1. SrCaAl2Nb2O10 [Pc]: r2SCAN mean atomic volume 13 Å³/atom
2. Al4Mn3Ge2 [C2]: r2SCAN mean atomic volume 14 Å³/atom
3. RhSbSe [P2_13]: r2SCAN mean atomic volume 20 Å³/atom
4. OsSc2B2 [Cmmm]: r2SCAN mean atomic volume 13 Å³/atom
5. ordered Mg0.7Zn0.3F2 [Pmn2_1]: r2SCAN mean atomic volume 11 Å³/atom
6. PbSr3Te4 [R-3m]: r²SCAN+rVV10 mean atomic volume 36 Å³/atom
7. Al2Be3GeSe4 [C2]: r²SCAN+rVV10 mean atomic volume 20 Å³/atom
8. NbTi2C2N [P-3m1]: r2SCAN mean atomic volume 10 Å³/atom